Computed values

WN [P6₃/mmc], biaxially strained by -1.5% in the (0001) plane / PET-OMat-S (machine-learned potential) / energy relative to the unstrained cell: 11.51 meV/atom / mean in-plane stress, positive in tension: -12.19 GPa